ordered In₀.₅Al₀.₅Cl₃ (C2); MACE-MPA-0+D3(BJ) (machine-learned potential) (remark: without LO-TO splitting); highest-frequency Γ mode without LO–TO splitting: 351 1/cm
V2NbTa2C5 (I4/mmm); PET-OMat-S (machine-learned potential); formation enthalpy: -0.5 eV/atom
LiSn2BiSe4 (P2/m), neutral Bi-on-Sn antisite (site 1 of 2), 32-atom cell, from the pure elements; PET-OMAD-S (machine-learned potential); defect formation enthalpy ΔHf: 0.5 eV
(100)-oriented SrMnGe surface (P4/nmm), 4.0 Å film; HSE06 hybrid DFT; calculated band-gap energy: 0.0 eV
SrZr₂Pt₂ (I4/mmm), neutral native zirconium interstitial (Zrᵢ), 25-atom cell, from the pure elements; PET-MAD-S 1.6 (machine-learned potential); defect formation enthalpy ΔHf: 2.2 eV
MgCd3S2Se2 (R3m), (11-20) surface, 4.2 Å film; r2SCAN+D3(BJ)-ATM; electron affinity χ: 3.5 eV
(112̄0)-oriented LaPtPdIn surface (P6̄m2), 4.6 Å film; r2SCAN+SOC; electronic DOS in a window of about ±0.2 eV centered on the Fermi energy: 0.454 states/eV per atom
MgHgZnS3 (Imm2); r2SCAN meta-GGA; formation enthalpy: -0.9 eV/atom
Ir₃Pd₅ (Cmmm); BEEF-vdW; calculated band-gap energy: 0.0 eV
Ca₂Ir₃PtSi₄ (C222), gallium substituting for silicon (Ga(Si)) (site 2 of 3), 1 in 12; r2SCAN meta-GGA; lattice parameter a: 5.765 Å; b-axis lattice constant: 5.773 Å; unit cell dimension c: 10.16 Å; mean distance between the dopant and its 4 nearest neighbours: 2.500 Å; change in cell volume per atom: 0.532 %
Ga₅Al₂P₃Sb₄ (Cm), germanium substituting for gallium (Ge(Ga)) (site 3 of 5), 1 in 15; HSE06 hybrid DFT; calculated occupied-unoccupied gap: 0.000 eV
Ti6CSb2 (Fm-3m), (101) surface, 19.1 Å film; HISS; work function Φ: 4.1 eV
MnVSn2Se8 (P-1); LDA+SOC (remark: not the ground state); magnetic moment: 0.3 μB per atom
YTi3Pd12 (P4/mmm), neutral B interstitial, 32-atom cell; r2SCAN meta-GGA; largest atomic shift in the host crystal: 0.179 Å
MnNi3Ga2 (P-3m1), (10-10) surface, 10.5 Å film; PBEsol+DMFT; largest long-lived d-shell local moment in the paramagnetic state: 3.617 μ_B; max. instantaneous d moment: 3.757 μ_B
LiSrMgSiN3 (C2/m); HSE06 hybrid DFT; formation enthalpy: -1.1 eV/atom
(100)-oriented HfPd₂Si₂ surface (I4/mmm), 5.8 Å film; r2SCAN meta-GGA; specific surface energy: 1.8 J m-2
AcGaF6 (R-3m), neutral F interstitial, 24-atom cell; r2SCAN meta-GGA; total spin moment per cell: 1 μ_B; largest on-site spin moment: 0.448 μ_B
Ta₂MoAlN₂ (P2₁/m), neutral molybdenum vacancy (V(Mo)), 24-atom cell; HSE06 hybrid DFT; electronic DOS in a window of about ±0.4 eV centered on the Fermi energy: 0.209 states/eV per atom
BiRhBr₆ (C2), two-dimensional crystal, 1 layer; HSE06+D3; E_vac − E_VBM: 7.3 eV
CV2 (P-3m1), Ag substituting for V, 1 in 18; DFT (PBEsol); electronic DOS in a window of about ±0.4 eV centered on the Fermi energy: 0.601 states/eV per atom
(101̄0)-oriented MgCuAs surface (P6₃mc), 10.6 Å film; vdW-DF (remark: doubtful); work function Φ: 4.4 eV
AlVO4 (F-43m), S substituting for O, 1 in 16; HSE06 hybrid DFT; calculated maximum gap around the Fermi energy: 3.723 eV; calculated occupied-unoccupied gap: 3.723 eV
Sr₂ZnPAs (Cmc2₁); r2SCAN meta-GGA; mean atomic volume: 26 Å³ per atom